Computed values

According to DFT (r2SCAN), Y5Ga3 (P63/mcm) has a calculated band gap Eg of 0.00 eV.
At the Boltzmann equation in PET-MAD, on a structure that the potential relaxed and DFT didn't level, orthorhombic KBeB3N4 (Pmm2) (temperature: 300) shows an average lattice thermal conductivity at room temperature from the Boltzmann transport equation with a machine-learned potential of 25.94 W/m-K, a lattice thermal conductivity along the most conductive direction at room temperature from the Boltzmann transport equation with a machine-learned potential of 38.91 W/m-K, a LTC in the most thermally resistive direction at room temperature from the phonon Boltzmann equation with MLIP force constants of 2.04 W/m-K, a highest-to-lowest directional ratio of lattice thermal conductivity κl at room temperature obtained by solving the BTE with a machine learning potential (MLP) of 19.06, a mean lattice contribution to the thermal conductivity at room temperature with all elements monoisotopic (Boltzmann equation, machine-learnt potential) of 29.31 W/m-K and an avg. phonon linewidth/frequency (300 K, BTE, ML potential) of 3.3 %.